formula	symmetry	system	functional	remark	result
MgAgCu2	I4/mmm	-	SCAN+rVV10	doubtful: it includes the strain energy of another functional's geometry	formation energy per atom -0.05 eV per atom
rhombohedral Fe1 Mn3 Si4	R3, No. 146	neutral V_{Si} defect (next to 1 Fe, 6 Mn and 6 Si), 32-site supercell, all Δμ = 0 relative to the elemental phases	DFT-LDA	doubtful: it includes the strain energy of another functional's geometry	defect formation enthalpy ΔHf 4.00 eV
rhombohedral Au1 Bi6 Pd3 Sb2	R-3, No. 148	(0001)-oriented surface, slab thickness = 4.0 Å	MS-B86bl	doubtful: the cells may differ in a second way, such as a distortion that only some of them made, so their differences needn't come from the stated change	work function Φ 3.82 eV
SrMg6In6	C2/m	neutral In interstitial, 26-atom cell, from the pure elements	r²SCAN+D3(BJ)	doubtful	defect formation enthalpy ΔHf 0.89 eV
monoclinic Al1 Ni2 P1	P21/c, No. 14	(010)-oriented surface, slab thickness = 5.4 Å	HSE06 hybrid DFT	doubtful	mean density of states in a window of roughly ±0.2 eV centred on EF 0.267 states/eV per atom
orthorhombic Ag1 Bi3 Br2 O4	Amm2, No. 38	-	HSE06 hybrid DFT	-	calculated band gap Eg 3.00 eV
MAX-phase Ti2GaC	-	(11-20)-oriented surface, slab thickness = 7.6 Å	r²SCAN+SOC	-	work function Φ 3.07 eV
lanthanum zirconate pyrochlore	-	Lu_{Zr} defect, substituted fraction x = 1/8	r2SCAN meta-GGA	-	a-axis lattice constant 10.83 Å; average nearest-neighbor distance at the 6-coordinate dopant site 2.181 Å; change in cell volume per atom 0.518 %
La2Pd4AgSi3	P-4m2	Al substituting for Si (4-fold site), 1 in 12	r²SCAN+SOC	-	mean density of states in a window of roughly ±0.4 eV centred on EF 0.549 states/eV per atom
tetragonal Hf2 Sb1	I4/mmm, No. 139	-	HSE06 hybrid DFT	-	calculated band gap Eg 0.00 eV
Ca2Cu2Sn	C2/c	-	OFR2	doubtful: it includes the strain energy of another functional's geometry	formation energy per atom -0.37 eV per atom
tetragonal lithium bromide (LiBr)	P42/mnm, No. 136	S_{Br} defect, substituted fraction x = 1/16	HSE06 hybrid DFT	doubtful: it includes the strain energy of another functional's geometry	ΔE_sub 2.82 eV